DFT results

monoclinic ordered K0.5Na1.5S2O5 in Pm, No. 6
functional: BLYP
remark: doubtful: it includes the strain energy of another functional's geometry
energy of mixing from K2S2O5 and Na2S2O5 in the P21/m structure: 6.042 meV/atom